Simulation summary

TlInTeO<sub>6</sub>(103) slab in P-42<sub>1</sub>m by r2SCAN+rVV10 → surface formation energy 1.3 J m-2
Sr<sub>2</sub>CaONF(010) slab in Imm2 by DFT-r2SCAN → surface formation energy 0.6 J m-2
Mg<sub>2</sub>PN<sub>3</sub>(010) slab in Cmc2<sub>1</sub> by DFT-r2SCAN → surface formation energy 1.6 J m-2
KBa<sub>24</sub>Sb<sub>6</sub>I<sub>29</sub>(20-1) slab in C2/m by DFT-r2SCAN → surface formation energy 0.1 J m-2
Be<sub>3</sub>AlN<sub>3</sub>(10-11) slab in R3m by DFT-r2SCAN (remark: may be polar) → surface formation energy 1.8 J m-2
ZnBeSe<sub>2</sub>(130) slab in Pmc2<sub>1</sub> by DFT-r2SCAN → surface formation energy 0.4 J m-2
Pd<sub>2</sub>MnIn(110) slab in Fm-3m by DFT-r2SCAN → surface formation energy 1.2 J m-2
TeO<sub>2</sub>(011) slab in P2<sub>1</sub>/c by DFT-r2SCAN (remark: perhaps lowered by a distortion) → surface formation energy 0.4 J m-2
MnPtCd in Imm2, (001) surface by DFT-r2SCAN → surface formation energy 1.0 J m-2
GeSe<sub>2</sub>(011) slab in I2<sub>1</sub>2<sub>1</sub>2<sub>1</sub> by r2SCAN+rVV10 (remark: may be polar) → surface formation energy 0.3 J m-2
InIr<sub>3</sub>Te<sub>2</sub>S<sub>3</sub>(100) slab in P2<sub>1</sub>2<sub>1</sub>2<sub>1</sub> by r2SCAN+rVV10 → surface formation energy 1.1 J m-2
SrGeOSe<sub>2</sub>(001) slab in P2<sub>1</sub>2<sub>1</sub>2<sub>1</sub> by r2SCAN+rVV10 → surface formation energy 0.3 J m-2
WCrGe in I4/mmm, (001) surface by DFT-r2SCAN → surface formation energy 1.0 J m-2
BaPbTe<sub>2</sub>(10-14) slab in R-3m by DFT-r2SCAN → surface formation energy 0.2 J m-2
MnNi<sub>2</sub>Al<sub>3</sub>(01-12) slab in P-3m1 by DFT-r2SCAN → surface formation energy 1.6 J m-2
LaNiAl(10-10) slab in P-62m, nonmagnetic calculation by DFT-r2SCAN → surface formation energy 1.2 J m-2